InAs (F-43m) with Sn on 6.25% of the As sites (1.1×10²¹ cm⁻³), periodic array of neutral dopants, at the undoped r2SCAN+rVV10 lattice, no spin-orbit coupling by LAK on r²SCAN geometries (remark: not checked against measurements) -> average energy of the Sn p-derived valence-band level, referenced to the valence band maximum -0.63 eV, bottom of the Sn p level in the valence band (above the valence band edge) -0.77 eV, top of the Sn p level in the valence band above the valence band edge -0.53 eV, filling of the Sn p level in the valence band 100 %, share on Sn of the Sn p level in the valence band 29 %